Computed values

Crystal	Space group	Functional	Result
H1 Mo1 O2	Cmc21	r2SCAN+U	crystallographic density D_x 5.04 g/cm3; signed distance to the hull of all other phases (positive above) 11 meV atom⁻¹
B2 C1 Ti2	P63/mmc	PBE	crystallographic density D_x 4.66 g/cm3; signed distance to the hull of all other phases (positive above) 9 meV atom⁻¹; atomization energy per atom 7.15 eV per atom; N(E_F) 0.11 per eV per atom
Ce1 Si2 Ti2	I4/mmm	PBE	crystallographic density D_x 5.15 g/cm3; signed distance to the hull of all other phases (positive above) 44 meV atom⁻¹; atomization energy per atom 5.49 eV per atom; N(E_F) 1.22 per eV per atom
Pr1 Rb1 Se2	P63/mmc	PBE	crystallographic density D_x 4.71 g/cm3